Ga2GeTe in I-42d by r2SCAN meta-GGA => computed least direct gap 0.67 eV
CdBeTe2 in I-42d by r2SCAN+rVV10 => formation energy -0.47 eV per atom
Ta3N in P6322 by r2SCAN meta-GGA => density 15.68 g/cm³, energy above competing phases 51 meV/atom, cohesive energy 7.89 eV/atom, states at Fermi level 0.70 per eV per atom
MnP-type PdGe by r2SCAN+rVV10, from the Fermi surface => mean plasma frequency 5.18 eV
β-CaCr2O4(100) slab by r2SCAN meta-GGA => ionization energy 2.79 eV
Dy5Se7 in C2/m by r2SCAN meta-GGA => phonon-limited resistivity at 300 K 89.3 μΩ cm
NbFeGe in P-62m by r2SCAN+DMFT at 600 K with a fixed double counting => resistivity's change with a tenth of the assumed scattering rate 22 %, paramagnet's power factor at 600 K by DMFT 0.1 μW/(cm K²), paramagnet's electronic thermal conductivity at 600 K by DMFT 8.0 W/(m K)
Bi2Ru2O7 in Fd-3m by r2SCAN meta-GGA => magnetic moment 0.00 μB per atom
Al2VO5 in C2/c, temperature: 300, grain: 50 by r2SCAN+U => share of the heat-carrying phonons' scattering that is by four-phonon collisions at 300 K by the Boltzmann equation in r2SCAN+U 3.8 %, free path beyond which half of the heat is carried at 300 K by the Boltzmann equation in r2SCAN+U 43.5 nm, share of the lattice thermal conductivity in r2SCAN+U at 300 K that is left in grains of 50 nm 52.3 %
GaC3NH12(13-41) slab in R3m by r2SCAN+rVV10 => surface energy 0.13 J/m²
Zn3Al4Cr2O12 in C2/m by r2SCAN+U => bulk modulus 207 GPa
ilmenite-type NaNbO3(0001) slab in R-3 by r2SCAN meta-GGA => ionization energy 5.58 eV
warwickite-type MgGaO(BO3) by r2SCAN's bands fitted to HSE06's (with spin-orbit coupling) => band gap of the bands used, in HSE06 with spin-orbit coupling 5.29 eV
DyFe2Si2(116) slab in I4/mmm by r2SCAN meta-GGA => surface energy 1.84 J/m²
Cu2HgSnSe2S2 in C2 by HSE06 hybrid DFT => computed least direct gap 0.51 eV
NiCrO4 in Cmcm by r2SCAN meta-GGA => formation energy -1.65 eV per atom
Pt(111) slab in Fm-3m by r2SCAN meta-GGA => surface energy 1.68 J/m²; vs expt.: Pt (Fm-3m): mean surface energy = 2.28 J/m² (polycrystal)
MgNbPd6 in P4/mmm by r2SCAN meta-GGA => volume 15.2 Å³ per atom
RhCu8(100) slab in I4/mmm by r2SCAN meta-GGA => surface energy 1.83 J/m²
V2BC in Cmcm by anisotropic Eliashberg theory in r2SCAN => superconducting temperature by anisotropic Eliashberg theory in r2SCAN, with any correction for spin-orbit coupling 9.3 K
Hf3ZrO in C2/m by linear response in r2SCAN => electron-phonon coupling λ 0.34
GaSiO3(101) slab in I41/a by r2SCAN meta-GGA (remark: perhaps lowered by a distortion) => surface energy 0.91 J/m²
Ta2Si(211) slab in I4/mcm by r2SCAN meta-GGA => surface energy 2.72 J/m²
Mn3CoSi in P213 by r2SCAN+DMFT at 600 K with a fixed double counting => resistivity's change with a tenth of the assumed scattering rate 1 %, paramagnet's power factor at 600 K by DMFT 0.0 μW/(cm K²), paramagnet's electronic thermal conductivity at 600 K by DMFT 9.4 W/(m K)
SrZr2O5 in Pnma by r2SCANh => formation energy -3.58 eV per atom
SrV4S8 in R3m by HSE06 hybrid DFT => computed band gap 0.69 eV
spinel MgCo2O4 by r2SCAN meta-GGA => lattice thermal conductivity along a at 300 K by the Boltzmann equation in r2SCAN 63.96 W/(m K), lattice thermal conductivity along b at 300 K by the Boltzmann equation in r2SCAN 63.96 W/(m K), lattice thermal conductivity along c at 300 K by the Boltzmann equation in r2SCAN 63.96 W/(m K), free path beyond which half of the heat is carried at 300 K by the Boltzmann equation in r2SCAN 205.4 nm, mean lattice thermal conductivity with one isotope of each element at 300 K by the Boltzmann equation in r2SCAN 64.93 W/(m K), share of the heat-carrying phonons' scattering that is by four-phonon collisions at 300 K by the Boltzmann equation in r2SCAN 2.1 %
Zr2ZnIn3 in I-4m2, spin-orbit: if heavy by linear response in r2SCAN => electron-phonon coupling λ in r2SCAN, with any correction for spin-orbit coupling 0.27
Nb5InC2 in Immm, (001) surface by r2SCAN meta-GGA => surface energy 2.00 J/m²
ordered Cd0.75Zn0.25Se in I-42m by r2SCAN meta-GGA => computed band gap 1.16 eV
HfFeAl(110) slab in Cmcm by r2SCAN meta-GGA => surface energy 2.26 J/m²
SiTe2 in C2/c by r2SCAN+rVV10 => formation energy -0.02 eV per atom